Computed values

amorphous InGaZnO4 (cooled at 270 K/ps), O atom (bonded to 1 In, 1 Ga and 1 Zn; 3.83 Å from the defect) (the lower in shift of 2 such) at an O vacancy (charge +2; the missing O was bonded to 2 In and 1 Zn; nearest metals Zn at 2.0 Å, In at 2.5 Å, In at 2.6 Å, Zn at 2.8 Å and Zn at 3.0 Å); r²SCAN (remark: not checked against measurements; a learned potential made the glass; includes a lasting rearrangement of the glass; without the cell's charged background, about 0.2 eV higher per unit of positive charge; with the core hole its sign may differ); initial-state O 1s core-level shift (CLS) from the mean O binding energy in the defect-free film -0.28 eV; change in the atom's initial-state O 1s binding energy on introducing the defect 0.04 eV